When electrons in Sr7H12Cl2 (P-6, #174) is calculated with r2SCAN+SOC, the thermopower at 300 K for a doping level of 1e+18 cm⁻³ is -725 uV/K, the thermopower at 300 K for a doping level of 1e+19 cm⁻³ is -526 uV/K, the thermopower at 300 K for a doping level of 1e+20 cm⁻³ is -328 uV/K and the thermopower at 300 K for a doping level of 1e+21 cm⁻³ is -131 uV/K.